formula & functional & remark & thermochemical threshold energy at 0 K [eV] \\
\hline
the gas-phase ion-pair formation e⁻ + GaFI → GaF⁺ + I⁻ + e⁻ & r²SCAN-D4//ωB97X-D3(BJ) & not checked against measurements & 8.46 \\
gas-phase ion-pair formation e⁻ + TiCl2(OMe)2 → TiCl(OMe)2⁺ + Cl⁻ + e⁻ & B2GP-PLYP-D3(BJ)//ωB97X-D3(BJ) & not checked against measurements & 7.91 \\
gas-phase DEA reaction TiHF3 + e⁻ → TiF3⁻ + H & B2GP-PLYP-D3(BJ)//ωB97X-D3(BJ) & not checked against measurements & 1.39 \\
gas-phase dissociative ionization e⁻ + SiHMe(OEt)2 → SiHMe(OEt)⁺ + OEt + 2 e⁻ & ωB97M-V//ωB97X-D3(BJ) & not checked against measurements; a structure keeps a stray imaginary mode & 11.32 \\